Calculated properties

Calculations on a neutral interstitial He atom in ScHfIrCo intermetallic (F-43m, No. 216) (pure-element reservoirs, 32-atom supercell) with DFT-PBEsol yield a defect formation energy of 3.62 eV. Calculations on a neutral Mg vacancy in SrMg4Ge3 (P4/mmm) (32-atom cell, from the pure elements) with r²SCAN+SOC (remark: doubtful: it includes the strain energy of another functional's geometry) yield a defect formation energy of 1.18 eV. With DFT-PBEsol, we obtain for a neutral interstitial N atom in PbCl2-type CaF2 (supercell size: 48 atoms, chemical potential limit: Ca-rich) a defect formation energy of 6.59 eV. With SevenNet-l3i5 (machine-learned potential), we obtain for the neutral Pd vacancy (6-fold site) in calcium palladium antimonide Ca2Pd3Sb2 (C2/m, No. 12) (pure-element reservoirs, 28-atom supercell) a defect formation energy of 1.07 eV. Calculations on a neutral O vacancy (site 7 of 8) in HfTi2GeO8 (Pm) (24-atom cell, from the pure elements) with DFT (LDA) (remark: doubtful: it includes the strain energy of another functional's geometry) yield a defect formation energy of 6.47 eV. Calculations on the neutral Pt vacancy in ruthenium platinum oxide RuPtO4 (I4_1md, No. 109) (pure-element reservoirs, 24-atom supercell) with DFT (LDA) (remark: doubtful: it includes the strain energy of another functional's geometry) yield a defect formation energy of 3.11 eV. With DFT-r2SCAN, we obtain for the neutral Sn vacancy in La3Y2Sn3 intermetallic (P6_3/mcm, No. 193) (pure-element reservoirs, 32-atom supercell) a defect formation energy of 3.40 eV. With PET-OMat-S (machine-learned potential), we obtain for a neutral Mn self-interstitial in yttrium manganese silicide YMnSi (Pnma, No. 62) (pure-element reservoirs, 24-atom supercell) a defect formation energy of 1.78 eV.